DFT results

La2CuScS5 (space group Cmc21) was studied in r2SCAN, where its electrons per atom (filled shells, S 3p) equals 4.7 and its band centre from the valence band top (filled shells, S 3p) equals -3.29 eV.